1. PdPbSi [P213]: RPBE (remark: on (110)) RPBE potential of zero charge U_PZC -0.87 V, electrochemical double layer capacitance per unit area at the RPBE level 16.9 μF/cm²